| crystal | symmetry | system | method | result |
|---|---|---|---|---|
| Pb4SnSe2Te3 | Imm2, No. 44 | +1.5% biaxial strain parallel to (010) | r2SCAN | hole conductivity effective mass (directional harmonic mean) 0.143 mₑ; energy relative to the unstrained structure 3.016 meV atom⁻¹; half-trace of the in-plane stress tensor (compression negative) 1.063 GPa |
| Ti3TaAl2N2 | P-3m1 | -1.5% uniaxial strain along [11-20] | r2SCAN | average volume per atom 13.1 Å³/atom |